monoclinic KSrN4(001) surface (space group C2/m, no. 12) | r2SCAN+rVV10 | specific surface energy 0.55 J m-2
orthorhombic BaCd4Ge2(151) surface (space group Cmmm, no. 65) | r2SCAN meta-GGA | specific surface energy 0.60 J m-2
CaCu5-type YCu5(11-21) surface | r2SCAN meta-GGA | specific surface energy 1.53 J m-2
CaMg4Ir (space group Pmma), (001) surface | DFT (PBEsol) | specific surface energy 0.81 J m-2
orthorhombic Hf5Rh2In4(120) surface (space group Pbam, no. 55) | r2SCAN meta-GGA | specific surface energy 1.65 J m-2
tetragonal Nb8Ru(211) surface (space group I4/mmm, no. 139) | r2SCAN meta-GGA | specific surface energy 2.62 J m-2
tetragonal PbTiO3(001) surface (space group P4mm, no. 99) | DFT (PBEsol) | specific surface energy 0.65 J m-2
triclinic KC2O2N5(112) surface (space group P-1, no. 2) | r2SCAN meta-GGA (remark: perhaps lowered by a distortion) | specific surface energy 0.19 J m-2